{"compound": "monoclinic HfO2", "space_group": "P21/c, No. 14", "system": "hafnium self-interstitial (Hf_i), charge +1, spin 1/2, about C1 symmetry, nucleus: Hf with 7 O at 2.04 to 2.25 Å, 5.26 Å from the atom with the most spin", "method": "r2SCAN on HSE06 geometries", "remark": "hardly checked against measurements for such a metal; the orbital term is left out, and may be large; the isotropic part lacks core polarization", "isotropic ¹⁷⁷Hf hyperfine coupling a [MHz]": 13.1, "axial ¹⁷⁷Hf hyperfine coupling b (A∥ = a + 2b) [MHz]": 0.46}
{"compound": "hafnon (HfSiO4)", "system": "substitutional nitrogen impurity at the oxygen site (N_O), charge +3, spin 1, about C1 symmetry, nucleus: Hf with 8 O at 2.00 to 2.68 Å, 3.66 Å from the atom with the most spin", "method": "HSE06", "remark": "this charge is never the stable one; a lower, rearranged state exists; the isotropic part lacks core polarization", "isotropic ¹⁷⁷Hf hyperfine coupling a [MHz]": 1.60, "axial ¹⁷⁷Hf hyperfine coupling b (A∥ = a + 2b) [MHz]": 0.47}